## (0001) surface of β-Si3N4 terminated by OH (6.0 nm⁻²) and NH (6.0 nm⁻²), etch step (*N)2Si(OH)2 + H2O(g) → (*N)Si(OH)3 + *NH (H2O breaking the Si-N back bond; once the site has reacted with 1 H2O; the site also has a dative bond to *NH2), cell area 1.50 nm²
r2SCAN+rVV10 results
remark: not checked against measurements; includes the relief of any strain from the step before; other bonds change too; the surface is metastable, as it has a lower form
reaction energy (from the separated reactants to the product): -1.75 eV

## vitreous Ta2O5, reaction Ta-O + HBr → Ta-Br + H-O of one molecule with one Ta-O bond, attack at Ta 5-fold coordinated by O, leaving O 2-fold coordinated by Ta with a 147° bond angle, one 1.9 Å bond chosen for low TS and product energies
PBE0-D3(BJ) on r2SCAN+rVV10 geometries results
remark: the same calculation in r2SCAN+rVV10 missed its lab check on reaction energies; a learned potential made the glass; other bonds change too; the search is unsure in glasses with a metal; the attacked bond doesn't fully break
reaction energy (from the free gas and the empty glass, negative if favourable): -0.47 eV

## hydroxylated (101) face of α-cristobalite (SiO2) bearing 4.9 Q³ silanols per nm², etch step (*O)3SiF + SF4(g) → (*O)2SiF2 + *OSF3 (SF4 breaking the Si-O back bond), cell area 1.63 nm²
RPBE//r2SCAN+rVV10 results
remark: not checked against measurements
reaction energy (from the separated reactants to the product, at the best site found): 1.38 eV

## the reaction Ni(tmeda)Cl* → NiCl* + tmeda* on Al-terminated Ni2Al3(10-11), tmeda: tetramethylethylenediamine
r2SCAN+rVV10//rev-vdW-DF2 results
remark: this method puts whole depositions too far uphill
reaction energy (each species adsorbed separately): 0.30 eV

## reaction Cu(hfac)(cod)* → Cu(hfac)* + cod* on Al/Cu-terminated θ-CuAl2(101), cod: 1,5-cyclooctadiene, hfac: hexafluoroacetylacetonate
r2SCAN+rVV10//rev-vdW-DF2 results
remark: this method puts whole depositions too far uphill
reaction energy (each species adsorbed separately): -0.29 eV

## cyclo[C(CF3)CHC(CF3)OSiHO]* ring-opening to SiHOC(CF3)(CHC(CF3)(O))* over Ir(111)
r2SCAN+rVV10//rev-vdW-DF2 results
remark: not checked against measurements
reaction energy (each species adsorbed separately): 0.49 eV

## reaction Rh(MeCp)(chd)* + O* → Rh(MeCp)* + cyclo[CH(O)CHCH2CH2CHCH]* on Rh(100), chd: 1,3-cyclohexadiene
rev-vdW-DF2 results
remark: this method puts whole depositions too far uphill; an adsorbed state has a lower form, perhaps behind a barrier; a ligand is bound by another atom than usual; an adsorbate's ring lies on the surface, and has nearly left its metal
reaction energy (each species adsorbed separately): -2.25 eV

## SiH3CH3* dissociation into SiH2CH3* and H* on Si-terminated TaSi2(10-12) with 7.9 preadsorbed Br atoms per nm², supercell area of 1.53 nm²
RPBE//rev-vdW-DF2 results
remark: not checked against measurements; the surface itself rearranges; an adsorbed state may be short-lived; the layer rearranges into a higher form than its reference, and a lower one may exist; the layer has a lower arrangement that the search missed; may include a further rebuilding of the surface
reaction energy (each species adsorbed separately): 1.04 eV